Calculated properties

Task: estimate the r2SCAN+rVV10//rev-vdW-DF2 result for the reaction SiH3Cl* → SiH2Cl* + H* on Co/Si-terminated CoSi(100) precovered with 0.6 iPr-dad per nm² (1.56 nm² cell, iPr-dad: 1,4-diisopropyl-1,4-diazabutadiene) (remark: the same calculation in rev-vdW-DF2 missed its lab check on clean surfaces' barriers; the slab's lower magnetic state isn't used; the clean surface's value is doubtful; the clean surface's cell may differ in width).
Answer: energy of the transition state less that on the clean surface, both relative to the gas -0.19 eV